Computed values

rev-vdW-DF2 run on OH-terminated α-cristobalite SiO2(101) with 4.9 single Si-OH groups per nm², band of the Hf-O stretch of O bonded to Hf and La (mixed with the motion of the slab's own bonds; one mode per cell) at the reacting site after the step La-O-H* + Hf(NMe2)4 → La-O-Hf(NMe2)3* + HNMe2 (earlier: LaCp3 binds at O-H and loses Cp as CpH, then H2O replaces the grafted group's Cp with OH, releasing CpH (twice)), 1.6 nm² surface cell (remark: other bonds also changed, which the equation doesn't show; the product may have lower forms) finished: mean length of the bonds involved in the stretch = 1.895 Å